At the vdW-DF3-opt1 level, a substitutional Ge impurity at the In site (GeIn) in hexagonal niobium indium gallium boride Nb4InGaB2 [P-6m2] (1 out of 4) shows a density of states within about 0.4 eV of the Fermi energy of 0.344 states/eV per atom.